Computed values

transition-state theory on rev-vdW-DF2//r2SCAN+rVV10 gives tris(dimethylamino)silane adsorbed on a full inhibitor layer of aniline (bound by aniline → C6H6N* + ½ H2; 5.4 per nm²), less one molecule per cell, on bare (111) face of copper (1.48 nm² supercell, gas pressure 10 Pa) (remark: not checked against measurements; with estimated vibrations) a log10 of the equilibrium fractional coverage by the intact molecule at 250 °C, ignoring reactions of -10.5.

transition-state theory on ωB97M-V//r2SCAN+rVV10 predicts that the reaction O-[C3H9Si]* + ZnEt2 → O-ZnEt* + [C3H9Si]Et (ZnEt2 = diethylzinc) at a full inhibitor layer of (dimethylamino)trimethylsilane (bound by SiMe3(NMe2) + H* → SiC3H9* + C2H7N; 2.5 per nm²) on amorphous HfO$_{2}$ with 6.7 OH/nm² (1.19 nm² supercell, gas pressure 10 Pa) (remark: not checked against measurements; one patch of a glass that a learned potential made; with estimated vibrations) has a log10 of the site-normalized net reaction rate in s⁻¹ at 150 °C, with competing channels neglected of -19.6, a log10 of the site-normalized net reaction rate in s⁻¹ at 250 °C, with competing channels neglected of -16.3 and a log10 of the site-normalized net reaction rate in s⁻¹ at 350 °C, with competing channels neglected of -13.9.